RPBE//r2SCAN+rVV10 predicts that the etch step (*O)SiCl3 + Cl2(g) → *OCl + SiCl4(g) (Cl2 breaking the last Si-O back bond; once the site has reacted with 2 HCl) on α-cristobalite SiO2(101) with 4.9 single silanols per nm² (1.63 nm² cell) (remark: not checked against measurements) has an adsorption energy E$_{ads}$ before reaction (negative = exothermic) of 0.17 eV, a reaction energy from separated reactants to separated products of 0.83 eV, a reaction energy before product desorption (relative to isolated reactants) of 1.03 eV and a desorption energy of the gas-phase product of -0.19 eV.
rev-vdW-DF2//r2SCAN+rVV10 predicts that the reaction Ge-H* + Ti(NMe2)4 → Ge-NMe2* + TiH(NMe2)3 (ligand's swap with surface hydrogen) on H-covered Ge(100)-(2×1) at 1 ML (one H per dimer atom) (1.28 nm² cell) (remark: not checked against measurements) has an E$_{ads}$ before reaction (negative = bound) of -0.58 eV, a reaction energy from separated reactants to separated products of 0.84 eV, an energy of the adsorbed products relative to the separated reactants, before desorption of 0.26 eV and an E$_{des}$ of the gaseous product of 0.58 eV.
rev-vdW-DF2//r2SCAN+rVV10 predicts that the reaction N-H* + Cu(hfac)(vtms) → N-Cu(vtms)* + Hhfac (first ligand exchange; vtms = vinyltrimethylsilane) on β-Si$_{3}$N$_{4}$(0001) (NH$_{2}$: 6.0/nm², NH: 6.0/nm²) (1.50 nm² cell) (remark: not checked against measurements) has an adsorption energy E$_{ads}$ of the reactant (negative = exothermic) of -1.10 eV, a reaction energy from separated reactants to separated products of 1.23 eV, an E(separated products) − E(separated reactants) at the best site found of 1.03 eV, a reaction energy ΔE$_{r}$ before product desorption, referenced to the separated reactants of 0.70 eV and a desorption energy E$_{des}$ of the gaseous product of 0.53 eV.
r2SCAN+rVV10 predicts that the etch step (*Si)2SiI2 + HI(g) → (*Si)SiI3 + *SiH (HI breaking the Si-Si back bond; once the site has reacted with 1 HI) on Si(100)-2×1 with the dangling bond of every dimer atom saturated by one H (1.18 nm² cell) (remark: not checked against measurements) has an adsorption energy E$_{ads}$ before reaction (negative = exothermic) of -0.19 eV and a reaction energy from separated reactants to product of -0.59 eV.